Computed values

Task: estimate the rev-vdW-DF2//r2SCAN+rVV10 result for SiMe3(OEt) adsorbed on amorphous SiO2 with 2.1 OSiMe3 and 2.1 OH per nm² (coverage 0.69 per nm², intact) (remark: not checked against measurements; one small patch, and a learned potential made the glass; the surface is metastable, as it has a lower form).
Answer: adsorption energy, negative when adsorption is favourable -0.97 eV